SevenNet-0 (machine-learned potential) predicts that Li6Hf2Se7 (No. 15) has a bulk elastic modulus of 37 GPa.
PET-OMat-S (machine-learned potential) gives CoPdGe (No. 129) a bulk elastic modulus of 157 GPa.
WC predicts that cubic magnesium stannide (with the lattice vectors of Mg2Pb) has a bulk elastic modulus of 38 GPa. In experiments on unstrained Mg2Sn (Fm-3m), the bulk modulus is 41.66 GPa (298 K, adiabatic).
SevenNet-0 (machine-learned potential) predicts that CdHgTe2 (No. 156) has a bulk elastic modulus of 34 GPa.